{"formula": "elementary step W(CH3)Cl5* + * → WCl5* + CH3* on W(110)", "xc": "RPBE//rev-vdW-DF2", "remark": "this method puts whole depositions too far uphill", "reaction energy for separately adsorbed reactants and products [eV]": -3.04}
{"formula": "otherwise adsorbate-free Si(001)(2×1) whose topmost atomic layer is Ge", "case": "reaction CH2* → CH* + H* (decomposition of an adsorbed fragment; the group's H moves to a surface Ge atom that is three or more bonds from its site) bridging neighbouring atoms of two dimers in one row (Ge and Ge), lateral cell size 2.36 nm²", "xc": "rev-vdW-DF2//r2SCAN+rVV10", "remark": "r2SCAN+rVV10 missed its lab check on barriers; a state with two lone dangling bonds may have a lower, spin-polarized form; the surface rearranged as it relaxed", "barrier height ΔE‡ [eV]": 2.36, "activation barrier for the reverse reaction [eV]": 0.68}
{"formula": "Ti2AlC (titanium aluminum carbide)", "sg": "P63/mmc, no. 194", "case": "Pt interstitial (Pt_i)", "xc": "r²SCAN", "Pt Bader charge [e]": -3.51, "μ(Pt) [Bohr magnetons]": 0, "relaxation volume ΔV_rel [Å³]": 13.5, "minimum Pt-Al distance [Å]": 2.31, "minimum Pt-Ti distance [Å]": 2.85}
{"formula": "loss of one H atom from adsorbed HCOOH to the Rh(111) surface, leaving HCOO* and H*, at a PF3 precoverage of 3.0 per nm²", "case": "lateral cell area: 1.01 nm²", "xc": "r2SCAN+rVV10//rev-vdW-DF2", "remark": "the same calculation in rev-vdW-DF2 missed its lab check on clean surfaces' barriers; the slab's lower magnetic state isn't used; the clean surface's value is doubtful", "transition-state destabilisation relative to the clean surface, both energies referenced to the gas (positive = less stable) [eV]": -0.05}
{"formula": "C2H6 adsorbed on bare rutile-phase SnO2(110)", "case": "non-dissociative adsorption, θ = 0.78 nm⁻²", "xc": "ωB97M-V//r2SCAN+rVV10", "remark": "depends on the slab's thickness", "E_slab+ads − E_slab − E_ads,free [eV]": -0.61}
{"formula": "α-cristobalite SiO2(101) with 4.9 single silanols per nm²", "case": "band of the Hf-Cl stretch of Cl bonded to Hf (mixed with the bend of OH bonded to C and Hf; one mode per cell) at the reacting site after the step O-HfCl3* + glycol → O-HfCl2(OCH2CH2OH)* + HCl (earlier: HfCl4 binds at O-H and loses Cl as HCl), 1.6 nm² cell", "xc": "PBEsol", "remark": "such values missed their lab check in r2SCAN+rVV10; another conformer than in r2SCAN+rVV10; the product may have lower forms; less sure, as it couples to atoms that were held", "harmonic vibrational wavenumber ν̃ [cm^-1]": 353}
{"formula": "Si3Ge (P-4m2) with Ga on 0.694% of the Si sites (2.5×10²⁰ cm⁻³)", "case": "ordered alloy, periodic array of neutral dopants, site beside 2 Si and 2 Ge, at the undoped r2SCAN lattice, site symmetry mm2", "xc": "r²SCAN", "remark": "not checked against measurements; another form is close in energy, and other methods may prefer it", "average distance from Ga to its nearest neighbors [Å]": 2.401, "smallest first-neighbour distance around gallium [Å]": 2.386, "longest bond length around Ga [Å]": 2.416, "off-centre displacement of gallium [Å]": 0.01, "mean undoped-host bond length at the substitution site [Å]": 2.379, "mean lattice strain Δa/a on cell relaxation [%]": 0.023}
{"formula": "Ga at the Σ7 (21-30)[0001] symmetric tilt grain boundary in hcp Ru", "case": "substituting for Ru 1.1 Å from the boundary plane, one solute atom per 0.61 nm²", "xc": "r²SCAN", "remark": "this method missed its lab check", "segregation energy relative to a substitutional site in bulk Ru (negative = favorable segregation) [eV]": -0.47}
{"formula": "amorphous oxide with a metal composition of In:Ga:Zn = 2:2:1", "case": "O atom (of a hydroxyl; neighbours Zn at 2.09 Å (which has 4 O), In at 2.16 Å (6 O), Zn at 2.18 Å (6 O); H at 0.977 Å; 0.98 Å from the defect) at interstitial H (charge +1; as a hydroxyl; nearest metals Zn at 2.4 Å, Zn at 2.6 Å, In at 2.7 Å, In at 2.7 Å and In at 2.8 Å)", "xc": "r2SCAN with half a core hole", "remark": "such values missed their lab check; a learned potential made the glass", "O K-edge NEXAFS onset shift referenced to the same atom without the defect [eV]": 2.33, "O K-edge absorption centroid shift relative to the same atom without the defect [eV]": 1.20}
{"formula": "gas-phase dissociative electron attachment e⁻ + SeH(NEt2) → SeH + NEt2⁻", "xc": "ωB97M-V//ωB97X-D3(BJ)", "remark": "not checked against measurements", "thermochemical threshold at 0 K [eV]": 1.29}
{"formula": "the reaction SiH3Cl* → SiH2Cl* + H* on Si-terminated MnP-type RhSi(011) (axes b < a < c) precovered with 12.6 Si per nm²", "case": "1.58 nm² cell", "xc": "r2SCAN+rVV10//rev-vdW-DF2", "remark": "not checked against measurements; the search may have missed a lower arrangement of the layer", "reaction energy for separately adsorbed reactants and products [eV]": -0.95}
{"formula": "GaN(10-10) surface passivated with one fluorine atom on every top-layer gallium and one hydrogen atom on every top-layer nitrogen", "case": "etch step *GaF + HCl(g) → *GaF-Cl + H (on 1 N) (HCl splitting its H-Cl bond), 0.99 nm² slab model", "xc": "RPBE//r2SCAN+rVV10", "remark": "not checked against measurements", "adsorption energy ΔE_ads of the unreacted species (more negative = more strongly bound) [eV]": -0.02, "ΔE (separated reactants → product) [eV]": 1.14}